Computed values

We ran r2SCAN on Al2 Hg1 Sb4 Si1(110) surface in I4̄2m and found that its γ_surf is 0.6 J/m^2.
When O7 Pb2 Ta2(110) surface in Cmc2₁ is calculated with r2SCAN, the γ_surf is 0.7 J/m^2.
We ran r2SCAN on Ge1 Li5 P3(112) surface in Imm2 and found that its γ_surf is 0.6 J/m^2.
We ran r2SCAN on Al2 O6 Sr3(011) surface in P2₁/c and found that its γ_surf is 1.1 J/m^2.
When Cd1 Hg1 Te2(101̄3) surface in P3m1 is calculated with r2SCAN, the γ_surf is 0.3 J/m^2.
When the (001) surface of Ca6La6ScGa6Al6Hf6SbO48 in P1 is calculated with r2SCAN, the γ_surf is 1.4 J/m^2.
When C7 Mo4 Ti3(011̄2) surface in R3m is calculated with r2SCAN, the γ_surf is 2.9 J/m^2.
When the (100) surface of Li2MoO4 in Fd-3m is calculated with PBEsol, the γ_surf is 0.4 J/m^2.
We ran r2SCAN on Cd2 Hg1 Mg1 S4(101) surface in I4̄2m and found that its γ_surf is 0.6 J/m^2.
When the (111) surface of Sc2ReAl in Fm-3m is calculated with r2SCAN, the γ_surf is 1.8 J/m^2.
When the (110) surface of Co2MnAl in Fm-3m is calculated with r2SCAN, the γ_surf is 2.4 J/m^2.
When the (111) surface of NaCu2SiS2F3 in P2 is calculated with r2SCAN, the γ_surf is 0.4 J/m^2.
When Al1 C1 N1 Si1(101̄3) surface in P3m1 is calculated with r²SCAN+rVV10 (remark: may be polar), the γ_surf is 3.3 J/m^2.
We ran r2SCAN on Au1 In3 Li2 Pt2 Zr3(001) surface in I4̄m2 and found that its γ_surf is 1.8 J/m^2.
We ran r2SCAN on Ag3 Au5 S4(101̄0) surface in R3̄m (remark: may be polar) and found that its γ_surf is 0.5 J/m^2.
We ran r2SCAN on Ca1 Si2 Zn9(112) surface in I4₁/amd and found that its γ_surf is 0.6 J/m^2.